{"compound": "spinel nickel(II) chromite", "space_group": "No. 227", "observed": "a = 8.305 Å (spinel)", "method": "HSE06+D3", "remark": "D3 may have made this false", "cell parameter a [angstrom]": 8.295}